[PBEsol] ZnGa₃ (space group P4/mmm, #123), +0.5% uniaxial strain along [110] (remark: doubtful): energy relative to the unstrained structure = 0.041 meV per atom